{"formula": "Ta3V3Se4", "sg": "Amm2, no. 38", "xc": "PBEsol+DMFT", "computed band gap [eV]": 0.00}
{"formula": "zinc-blende InSb", "sg": "F-43m", "xc": "HISS+SOC", "computed band gap [eV]": 0.49, "expt.": "band gap = 0.17 eV (ZnS type, 298 K)"}
{"formula": "La2Rh3Ni", "sg": "R-3m, no. 166", "xc": "HISS+SOC", "computed band gap [eV]": 0.00}
{"formula": "antiperovskite Li3TeH", "xc": "GGA-PBEsol", "computed band gap [eV]": 2.87}